Computed values

MgCo2Si in P4/mmm
functional: r2SCAN
volume scaling exponent of the magnetic moment: 3.32
bulk modulus: 136 GPa